Compound & Symmetry & Theory & Result \\
\hline
cubic AuZnGe & #216 & r2SCAN & ⟨q$_{Bader}$⟩(Au) -0.91 e; ⟨q$_{Bader}$⟩(Zn) 0.60 e; ⟨q$_{Bader}$⟩(Ge) 0.31 e \\
SrAg2SiSe2S2 & C2 & r2SCAN & ⟨q$_{Bader}$⟩(Ag) 0.35 e; ⟨q$_{Bader}$⟩(Sr) 1.59 e; ⟨q$_{Bader}$⟩(Si) 2.47 e; ⟨q$_{Bader}$⟩(Se) -1.11 e; ⟨q$_{Bader}$⟩(S) -1.27 e \\